crystal  system  method  remark  average Gd–ligand bond length [angstrom]  length of the shortest bond to any gadolinium atom [angstrom]  ECN of Gd  Δr_max(Gd) from the ideal site [angstrom]  average Ti–ligand bond length [angstrom]  length of the shortest bond to any titanium atom [angstrom]
rutile TiO₂ with 2 Gd_Ti and 1 V_O per 12-f.u. cell  lowest-energy configuration found, zero stress, space group P1  r²SCAN+rVV10  not checked against measurements; the rutile cell is partly reconstructed; the rutile cell can't hold a distortion that may lower it  2.282  2.203  6.3  0.49  1.917  1.747